When Ti$_4$VCN$_4$ (Immm, no. 71) (-1.5% biaxial strain in (001), no Poisson relaxation) is calculated with PBE, the electronic DOS in a window of about ±0.2 eV centered on the Fermi energy is 0.444 states/eV per atom.
We ran PBE on PbZrO$_2$Se (P4/mmm, no. 123) and found that its electron band mass is 0.13 m0.